First-principles data

Pd$_2$In$_3$ in P$\bar{3}$m1, no. 164, -2.4% (0001) biaxial strain by r²SCAN (remark: doubtful: the k-mesh, or the interpolation on it, may be too coarse) → strain energy E$_s$ 13.24 meV per atom, mean biaxial stress (tension positive) -4.798 GPa
hexagonal PdTe, +2.4% [1$\bar{1}$00] uniaxial strain, lateral dimensions fixed by PET-OMat-S (machine-learned potential) → strain energy E$_s$ 4.798 meV per atom, tension-positive uniaxial stress 2.869 GPa
33R-SiC, +1% (11$\bar{2}$0) biaxial strain by GGA-PBEsol → strain energy E$_s$ 3.493 meV per atom, mean biaxial stress (tension positive) 5.345 GPa
Ba2BeN2 in I4/mmm, +1.5% uniaxial strain along [100], other dimensions held by GGA-PBEsol → strain energy E$_s$ 1.286 meV per atom, tension-positive uniaxial stress 1.512 GPa
B$_4$N$_3$As in P3m1, no. 156, +2.4% (0001) biaxial strain by GFN1-xTB (tight binding) → strain energy E$_s$ 17.63 meV per atom, mean biaxial stress (tension positive) 14.64 GPa
Ca$_2$In$_2$S$_5$ in P$\bar{3}$m1, no. 164, -1.6% (0001) biaxial strain by vdW-DF2 → strain energy E$_s$ 3.943 meV per atom, mean biaxial stress (tension positive) -1.433 GPa
InGaPSb in R3m, no. 160, uniaxially strained by +1.2% along [0001] by PET-OMat-S (machine-learned potential) → strain energy E$_s$ 1.045 meV per atom, tension-positive uniaxial stress 0.998 GPa
stibnite-type Bi$_2$S$_3$, +0.75% (100) biaxial strain by r²SCAN+D3(BJ) → strain energy E$_s$ 0.776 meV per atom, mean biaxial stress (tension positive) 0.657 GPa
Cs$_2$H$_2$FCl$_3$ in Fmm2, no. 42, uniaxially strained by -2.4% along [100] by r²SCAN → strain energy E$_s$ 0.685 meV per atom, tension-positive uniaxial stress -0.322 GPa
wurtzite BeSe, +4.5% shear, axes [1$\bar{1}$00] and [11$\bar{2}$0] by PET-OMat-S (machine-learned potential) → strain energy E$_s$ 5.959 meV per atom, shear stress 2.427 GPa
PbSn$_4$SeTe$_4$ in I4mm, no. 107, +2% (100) biaxial strain by GGA-PBEsol → strain energy E$_s$ 5.641 meV per atom, mean biaxial stress (tension positive) 1.325 GPa
LiI in P$\bar{3}$m1, no. 164, uniaxially strained by +0.5% along [1$\bar{1}$00] by vdW-DF2 → strain energy E$_s$ 0.031 meV per atom, tension-positive uniaxial stress 0.072 GPa
ilmenite-type ZnGeO3 in R-3, +3% biaxial strain in the (11-20) plane by GGA-PBEsol (remark: doubtful: a label or description may not fit the structure that was computed) → strain energy E$_s$ 12.28 meV per atom
Mg$_2$Cd$_2$SSe$_3$ in P3m1, no. 156, +1% (11$\bar{2}$0) biaxial strain by GGA-PBEsol → strain energy E$_s$ 1.142 meV per atom, mean biaxial stress (tension positive) 0.706 GPa
Cu$_3$VS$_3$Se in R3m, no. 160, +1.5% [11$\bar{2}$0] uniaxial strain, lateral dimensions fixed by r²SCAN+SOC → strain energy E$_s$ 1.066 meV per atom, tension-positive uniaxial stress 1.129 GPa
CaHgO$_2$ in R$\bar{3}$m, no. 166, +4.5% [11$\bar{2}$0] uniaxial strain, lateral dimensions fixed by GGA-PBEsol → strain energy E$_s$ 9.377 meV per atom, tension-positive uniaxial stress 3.861 GPa
In$_3$Ga$_3$P$_4$Sb$_2$ in P3m1, no. 156, +3% shear, axes [11$\bar{2}$0] and [1$\bar{1}$00] by HISS+SOC (remark: doubtful: the result may have an error that comes from the set-up or the analysis) → strain energy E$_s$ 3.848 meV per atom, shear stress 1.452 GPa
RbBrF$_2$ in P6$_3$/mmc, no. 194, +0.75% shear, axes [0001] and [1$\bar{1}$00] by GGA-PBEsol → strain energy E$_s$ -0.004 meV per atom, shear stress -0.008 GPa
orthorhombic perovskite BaTiO$_3$, +3.38% shear, axes [100] and [001] by PET-OMat-S+D3(BJ) (machine-learned potential) → strain energy E$_s$ 4.106 meV per atom, shear stress 3.294 GPa
SrCaO$_4$ in C2, no. 5, +3% (001) biaxial strain by GGA-PBEsol → strain energy E$_s$ 9.809 meV per atom, mean biaxial stress (tension positive) 3.919 GPa
ZrGeO$_4$ in Cmmm, no. 65, -0.8% (010) biaxial strain by SevenNet-0 (machine-learned potential) → strain energy E$_s$ 2.587 meV per atom, mean biaxial stress (tension positive) -4.580 GPa
TaInS$_2$ in P$\bar{6}$m2, no. 187, +2.4% [0001] uniaxial strain, lateral dimensions fixed by PET-OMAD-S (machine-learned potential) → strain energy E$_s$ 4.332 meV per atom, tension-positive uniaxial stress 2.595 GPa
half-Heusler ZrRhSb, +1.5% (110) biaxial strain by GGA-PBEsol → strain energy E$_s$ 6.767 meV per atom, mean biaxial stress (tension positive) 3.607 GPa
MnGaGe in P4/nmm, no. 129, -2.4% [100] uniaxial strain, lateral dimensions fixed by MACE-MPA-0 (machine-learned potential) → strain energy E$_s$ 4.100 meV per atom, tension-positive uniaxial stress -3.737 GPa